{"compound": "barium hexafluorogermanate", "space_group": "R-3m", "system": "K_Ba", "method": "r2SCAN with HSE06 band edges", "remark": "further charges may be stable", "ZPL (e⁻ capture at q = 0) [eV]": 6.53, "Franck–Condon shift for electron capture at charge 0 [eV]": 2.33, "average vibrational quantum for electron capture by a centre of charge 0 [meV]": 39, "lower bound on the Huang–Rhys factor S for electron capture in charge state 0": 59.7, "configuration-coordinate crossing-point barrier for electron capture by the 0 charge state [eV]": 1.90, "emission maximum assuming radiative electron capture by a center of charge 0 [eV]": 4.21}